Computed values

a-In–Ga–Zn–O with cation ratio In:Ga:Zn = 2:3:1, Ga atom (bonded to 4 O; 2.49 Å from the defect) at interstitial H (charge -1; as a hydroxyl; nearest metals Ga at 2.4 Å, Ga at 2.5 Å, In at 2.6 Å, Ga at 2.8 Å and In at 3.2 Å)
functional: r²SCAN
remark: not checked against measurements; a learned potential made the glass; the structure isn't a minimum in HSE06; metals trap two of the electrons, and in HSE06 such forms are almost never as stable as charge +1; without the cell's charged background, about 0.2 eV higher per unit of positive charge; with the core hole its sign may differ
initial-state contribution to the Ga 1s binding energy shift from the average over Ga atoms in the defect-free film: -0.36 eV
initial-state Ga 1s core-level shift (CLS) from the same atom's binding energy in the pristine structure: -0.21 eV

amorphous SiO2 with one OH group to six Si (modelled as Si36O75H6), reaction Si-OH + CH3OH → Si-OCH3 + H2O of one molecule with one Si-OH bond, at one 1.62 Å bond picked for a low product, with the attacked Si bonded to 4 O, and the leaving O to 1 H and 1 Si at an angle of 115° to the bond
functional: PBE0-D3(BJ) on r²SCAN+rVV10 geometries
remark: the same calculation in r2SCAN+rVV10 missed its lab check on reaction energies; the glass is a bond-switching model
net reaction energy (zero at infinitely separated molecule and glass, byproduct evolved as free gas, exothermic negative): -0.17 eV

indium gallium oxide (amorphous, 1 In per 5 Ga), O atom (bonded to 3 Ga; 3.58 Å from the defect) at an O vacancy (charge 0; the missing O was bonded to 3 Ga; nearest metals Ga at 1.5 Å, Ga at 1.7 Å, Ga at 1.9 Å, Ga at 3.6 Å and Ga at 3.6 Å)
functional: HSE06 on r²SCAN geometries
remark: such values missed their lab check; a learned potential made the glass
C_Q(¹⁷O): 6.37 MHz

a-In–Ga–Zn–O with cation ratio In:Ga:Zn = 2:1:2, Ga atom (bonded to 4 O; 3.96 Å from the defect) at an O vacancy (charge 0; the missing O was bonded to 2 In and 1 Zn; nearest metals In at 1.7 Å, In at 1.9 Å, Zn at 2.0 Å, Zn at 2.9 Å and Ga at 3.6 Å)
functional: HSE06 on r²SCAN geometries
remark: such values missed their lab check; a learned potential made the glass
⁷¹Ga QCC (C_Q): -17.1 MHz

Si₃H₈ adsorbed on the N(CH₃)₂-precovered Si-terminated NbSi₂(101̄2) surface (3.9 N(CH₃)₂/nm²), surface cell area 1.53 nm²
functional: rev-vdW-DF2
remark: this method missed its lab check on clean surfaces; an adsorbed state may be short-lived; it may split as it lands
adsorbate binding energy (negative = attractive): -0.43 eV

gallium zinc oxide (amorphous, 1 Ga per 1 Zn), O atom (neighbours Ga at 1.85 Å (which has 4 O), Zn at 2.03 Å (4 O), Zn at 2.04 Å (4 O), Zn at 2.07 Å (5 O)), undefected host, quenched structure no. 8
functional: HSE06 ΔSCF on r²SCAN geometries
remark: not checked against measurements; a learned potential made the glass
EB(O 1s) − ⟨EB(O 1s, defect-free film)⟩: 0.05 eV

indium zinc oxide (amorphous, 2 In per 1 Zn), O atom (bonded to 1 In and 3 Zn at 1.92 to 2.18 Å), undefected host, quenched structure no. 4
functional: HSE06 on r²SCAN geometries
remark: such values missed their lab check; a learned potential made the glass; the sign means little, as η is near 1
C_Q(¹⁷O): 2.50 MHz

M-phase (P21/c) Hf₀.₅Zr₀.₅O₂ (1̄11) film with 6 layers of metal ions and vacuum on both sides, alternating Hf and Zr planes, bare slab, 2 Dy replacing Hf plus 1 O vacancy per 44 Å² in-plane cell, dopants one cation layer below the surface
functional: r²SCAN+rVV10
remark: not checked against measurements; includes a move of the O vacancy to the surface
average bond-vector distortion on doping, cation layer 1 counted from the dopant side: 0.80 angstrom
average bond-vector distortion on doping, cation layer 2 counted from the dopant side: 0.48 angstrom
average bond-vector distortion on doping, cation layer 3 counted from the dopant side: 0.24 angstrom
average bond-vector distortion on doping, cation layer 4 counted from the dopant side: 0.12 angstrom
average bond-vector distortion on doping, cation layer 5 counted from the dopant side: 0.06 angstrom
average bond-vector distortion on doping, cation layer 6 counted from the dopant side: 0.05 angstrom

orthorhombic C1 N4 Si2 [Aea2], Pd_Si center, μ_Pd − μ_Pd(elemental) = 0 eV, μ_Si − μ_Si(elemental) = -2.98 eV
functional: r²SCAN with HSE06 band edges
remark: the host itself is unstable; the chemical potentials are unsure; not converged with the cell's size; not checked against measurements
E_f(q = +1, EF = E_VBM): 4.45 eV
E_f(q = 0, EF = E_VBM): 5.18 eV
E_f(q = -1, EF = E_VBM): 7.03 eV
E_f(q = -2, EF = E_VBM): 10.30 eV
formation energy ΔEf with the Fermi level at the center of the bandgap: 4.15 eV

bare GaSb(110), neutral S atom on Sb's site, 1.58 nm² surface cell
functional: rev-vdW-DF2//r²SCAN+rVV10
remark: r2SCAN+rVV10 missed its lab check; may include the trapping of the dopant's carrier
E_seg(6→surface), negative = favourable: -0.59 eV
E_seg(6→2), negative = favourable: -0.24 eV
6th-to-3rd-layer segregation energy, negative when segregation is favoured: 0.01 eV
layer-6-to-layer-4 segregation energy, negative values favour segregation: -0.09 eV

ZB InP, Cu_In center
functional: r²SCAN+rVV10
remark: the spin is unsure
number of unpaired electrons in the -1 charge state: 1
number of unpaired electrons in the -2 charge state: 0.0
μ_Cu in the PAW sphere at defect charge state q = -1: 0.19 μ_B

Sb in place of one Ti atom 1.1 Å below the Si/Ti-terminated Ti5Si3(0001) surface, Sb relaxes off the site
functional: BEEF-vdW on rescaled rev-vdW-DF2 geometries
remark: the same calculation in rev-vdW-DF2 missed its lab check on pure metals; not fully relaxed; metastable, as a structure with a displaced host atom lies over 1 eV lower
formation energy of substitutional Sb at the Ti site relative to SbH₃(g) − 3/2 H₂(g) and Ti(s): 0.33 eV
energy of the impurity at this site relative to the same kind of site 3.8 Å deep (negative means more stable here): -1.57 eV

sapphire (Al₂O₃), Co_Al center, overall spin moment 2 μB when the defect charge is 0, 3 μB when it is -1, metastable arrangement when it is 0
functional: DD-r²SCAN
remark: a lower electronic state was found; from an extrapolated curve; such barriers missed their lab check, and real ones can be far lower
classical barrier for hole capture at charge state -1 (configuration-coordinate diagram): 0.63 eV

fluorinated m-HfO₂(001) with 7.6 bridging F/nm², N atom (bonded to 2 C and Si) of intact adsorbed SiMe2(NMe2)2, surface coverage 0.95 nm⁻²
functional: r²SCAN+rVV10
remark: one of several forms of this termination; the surface is metastable, as it has a lower form
d_min(N–C): 1.44 angstrom
longest N–C bond length: 1.45 angstrom
d(N–Si): 1.71 angstrom
z − z(top heavy atom of the adsorbate-free surface): 2.5 angstrom

gallium zinc oxide (amorphous, 1 Ga per 5 Zn), Zn atom (bonded to 4 O; 3.18 Å from the defect) at an O vacancy holding one H (charge -1; as H on metal; the missing O was bonded to 2 Ga and 1 Zn; nearest metals Ga at 1.4 Å, Ga at 1.6 Å, Zn at 1.7 Å, Zn at 3.2 Å and Zn at 3.3 Å)
functional: r²SCAN
remark: such values missed their lab check; a learned potential made the glass; it may ionize in a larger cell; metals trap two of the electrons, and in HSE06 such forms are almost never as stable as charge +1
⁶⁷Zn C_Q: 15.2 MHz
EFG tensor asymmetry: 0.72

breakup of surface-bound CH₃OH into adsorbed CH₃ and OH fragments on the (110) face of molybdenum already carrying 4.5 N(CH₃)₂ per square nanometer, surface cell area 1.12 nm²
functional: optB88-vdW//rev-vdW-DF2
remark: the same calculation in rev-vdW-DF2 missed its lab check on clean surfaces' barriers; the layer rearranges into a higher form than its reference, and a lower one may exist; only an estimate, as no saddle converged
barrier height from the adsorbed reactant to the transition state: 0.80 eV
reverse barrier height, Eb,rev, from products at infinite separation on the surface: 2.36 eV
apparent activation energy relative to the gas-phase reactant: 0.43 eV

amorphous In-Ga-Zn oxide (In:Ga:Zn = 3:1:1), O atom (neighbours Zn at 1.94 Å (which has 4 O), Zn at 1.95 Å (5 O), In at 2.08 Å (6 O), In at 2.45 Å (6 O)), defect-free, quenched sample 6, 1 eV broadening, energy scale calibrated to ZnO's measured peak
functional: LAK with a full core hole on r²SCAN geometries
remark: such values missed their lab check; a learned potential made the glass
oxygen K-edge XAS onset (0.25 Mb cross-section threshold): 531.41 eV
O K-edge XAS intensity-weighted average energy (IWAE, 528–548 eV): 538.40 eV
O K-edge XAS peak position (1st of 4 peaks): 533.3 eV
O K-edge absorption peak energy (2nd of 4 peaks): 535.6 eV
photon energy at the 3rd of 4 O K-edge absorption maxima: 537.6 eV
4th peak energy in O K-XANES (of 4 peaks): 539.8 eV

bixbyite In₂O₃ [Ia3̄], (Mo_In + V_In) complex, In sites: CN = 6 to O, d_avg = 2.19 Å, and CN = 6 to O, d_avg = 2.19 Å, M = 0 μB (q = +2), 1 μB (q = +1), metastable at q = +1
functional: DD-r²SCAN
remark: one charge is never the lowest (negative U); the host also self-traps holes; such barriers missed their lab check, and real ones can be far lower
classical barrier for hole capture at charge state +1 (configuration-coordinate diagram): 0.58 eV
Marcus activation energy for hole capture by the defect in charge state +1: 0.32 eV

amorphous Ga-Zn oxide (Ga:Zn = 5:1), Ga atom (bonded to 4 O; 3.47 Å from the defect) at an O vacancy (charge 0; the missing O was bonded to 3 Ga; nearest metals Ga at 1.2 Å, Ga at 1.7 Å, Ga at 2.6 Å, Ga at 3.1 Å and Ga at 3.1 Å)
functional: LAK on r²SCAN geometries
remark: such values missed their lab check; a learned potential made the glass; includes a lasting rearrangement of the glass
⁷¹Ga QCC (C_Q): -15.9 MHz

hydroxylated (101) face of α-cristobalite SiO₂ with 4.9 OH nm⁻² present as single silanols, band of the skeletal bend at CH bonded to two C and Hf (mixed with the bend of CH bonded to two C and Hf; skeletal bend at Hf bonded to five C and three O; the higher in wavenumber of 2 such; 2 modes per cell) at the reacting site after the step O-Hf(C5H5)(NMe2)(OH)* + H2O → O-Hf(C5H5)(OH)2* + HNMe2 (earlier: HfCp(NMe2)3 binds at O-H and loses NMe2 as HNMe2, then H2O replaces the grafted group's NMe2 with OH, releasing HNMe2), cell area 1.6 nm²
functional: r²SCAN+rVV10
remark: the product may have lower forms
proportion of the band due to the named motion: 52 %

amorphous In-Zn oxide (In:Zn = 1:1), Zn atom (neighbours O at 1.93, 1.97 and 2.20 Å; H at 1.59 Å; nearest metal Zn at 2.78 Å; 1.59 Å from the defect) at an O vacancy with one H 2.2 Å away (charge -1; as H on metal; the missing O was bonded to 2 In and 1 Zn; the metals nearest to the vacant site are In at 1.6 Å, In at 1.8 Å, Zn at 2.3 Å, In at 3.2 Å and In at 3.3 Å)
functional: r²SCAN ΔSCF
remark: not checked against measurements; a learned potential made the glass; the structure isn't a minimum in HSE06; it may ionize in a larger cell; metals trap two of the electrons, and in HSE06 such forms are almost never as stable as charge +1; without the cell's charged background, about 0.2 eV higher per unit of positive charge
EB(Zn 2p) − ⟨EB(Zn 2p, defect-free film)⟩: 0.35 eV

amorphous InGaZnO4 with 6.9 OH per nm², band of the scissor of SiH2 bonded to two O (one mode per cell) at the reacting site after the step O-H* + O-SiH2(NEt2)* → (O)2SiH2* + HNEt2 (earlier: SiH2(NEt2)2 binds at O-H and loses NEt2 as HNEt2), 1.2 nm² cell
functional: GGA-PBEsol
remark: not checked against measurements; one small patch, and a learned potential made the glass; the product may have lower forms
surface-normal component of the infrared intensity per cell: 70 km/mol

clean GaAs(001) β2(2×4), reaction Zn(C2H5)2(g) → ZnC2H5* + C2H5* (dissociative adsorption) at the two atoms of one dimer (bare As and bare As), at a top dimer, A_cell = 2.55 nm²
functional: HSE06-D3(BJ)//r²SCAN+rVV10
remark: r2SCAN+rVV10 missed its lab check on barriers
Ea from the adsorbed state: 1.28 eV
ETS relative to separated reactants: 0.45 eV
activation energy of the reverse reaction: 2.01 eV
overall energy barrier (largest rise from any state to a later one): 1.28 eV

organosilicate glass (SiCOH) with one methyl group to each Si (modelled as Si22C22O33H66), reaction Si-CH3 + H2S → Si-SH + CH4 of one molecule with one Si-CH3 bond, at one 1.85 Å bond picked for a low product, with the attacked Si bonded to 2 O and 2 C, and the leaving C to 3 H and 1 Si at angles of 111°, 111° and 112° to the bond
functional: r²SCAN+rVV10
remark: the glass is a bond-switching model
computed HOMO–LUMO gap at Γ of the initial molecule-free cell: 5.89 eV
computed Eg (supercell, Γ, pre-reaction complex): 5.10 eV
computed transition-state band gap at Γ: 4.28 eV
computed Γ-point electronic gap of the cell in the reaction's final state: 5.29 eV

cubic C1 Nb1 [Fm3̄m], Ir diffusing by the vacancy mechanism, occupying the C lattice site, associated with a missing C atom
functional: r²SCAN
remark: not checked against measurements; activation energies built on it missed their lab check
migration energy for three-dimensional diffusion: 2.73 eV
highest saddle-point energy for solute jumps, relative to the most stable solute–vacancy pair: 1.73 eV

Al(CH₂CHCH₂)(C₂H₅)₂/NiAl(100) (Al-terminated)
functional: r²SCAN+rVV10//rev-vdW-DF2
remark: the same calculation in rev-vdW-DF2 missed its lab check; some starts fell apart, so it may be short-lived
adsorbate binding energy (negative = attractive): -2.91 eV
formation energy with Al(s), CH₄(g) and H₂(g) as reference states: 3.87 eV

an interstitial N2 molecule in amorphous Ga2O3, mean over sites beside voids
functional: HSE06 + transition-state theory with r²SCAN prefactors
remark: a learned potential made the glass; not checked against measurements; a lower hop is often missed; one hop doesn't show how mobile it is
log10 rate of the lowest-barrier N₂ diffusion hop, in s⁻¹, charge state 0, T = 100 °C: -27.4
log10 rate of the lowest-barrier N₂ diffusion hop, in s⁻¹, charge state 0, T = 250 °C: -16.1
log10 rate of the lowest-barrier N₂ diffusion hop, in s⁻¹, charge state 0, T = 400 °C: -9.8

a-In–Ga–Zn–O with cation ratio In:Ga:Zn = 1:4:1, O atom (bonded to 3 Ga; 2.86 Å from the defect) at an O vacancy holding one H (charge +1; as H on metal; the missing O was bonded to 2 Ga and 1 Zn; nearest metals Zn at 1.6 Å, Ga at 1.7 Å, Ga at 3.1 Å, Ga at 3.1 Å and Ga at 3.3 Å)
functional: r²SCAN
remark: such values missed their lab check; a learned potential made the glass
C_Q(¹⁷O): 4.71 MHz
EFG tensor asymmetry: 0.43

complex of SiHCl(CH₂CH₃)₂ with Zn(C₂H₅)Cl formed when SiHCl₂CH₂CH₃ and Zn(C₂H₅)₂ exchange ligands in the gas phase, S = 0
functional: ωB97M-V//ωB97X-D3(BJ)
remark: not checked against measurements
298 K enthalpy referenced to the isolated reactants: -103.4 kJ/mol

H interstitial in an amorphous In-Mg mixed oxide (In:Mg = 5:1 by moles of metal), structure 4, 145 atoms per cell
functional: r²SCAN + transition-state theory
remark: a learned potential made the glass; the activation energy is too high, to judge by measurements on In-Ga-Zn oxides
Arrhenius activation energy of the defect diffusivity (q = +1, 100–400 °C): 0.85 eV
log10 of the pre-exponential factor of the diffusion coefficient in cm²/s, q = +1, from 100 to 400 °C: -2.0

reaction Ru(hfac)2(CO)2* → Ru(CF3C(O)CC(CF3)O)(hfac)(CO)2* + H* on Ru(0001) precovered with 23.9 B per nm², 1.59 nm² cell, hfac: hexafluoroacetylacetonate
functional: harmonic transition-state theory on RPBE//rev-vdW-DF2
remark: the barrier may be too high, as the path starts above the reactants' lowest state; the search may have missed a lower arrangement of the layer; may be too fast, as any rise to the separated fragments isn't counted; the reactant is unbound in this method, so this means little
log10 of the forward rate constant in s⁻¹ at 200 °C: -3.9
log10 of the forward rate constant in s⁻¹ at 300 °C: -0.9
log10 of the forward rate constant in s⁻¹ at 400 °C: 1.2

Si–O bond cleavage in Si(OSiH₃)₂F-OSiH₃ (a cluster model of SiO₂) by aqueous NH₂OH attacking through its O atom, plus 3 explicit H2O, etchant conc. 1 M, proceeding associatively
functional: ωB97M-V/C-PCM//B3LYP-D4
remark: this method missed its lab check; in ωB97M-V/SMD it lies below a neighboring minimum, so is no barrier from that side
free energy of the hydrogen-transfer transition state TS2 with respect to the isolated reactants at 25 °C: 81.8 kJ/mol
ΔG(TS3, Si–O cleavage) vs. separated reactants at 25 °C: 78.2 kJ/mol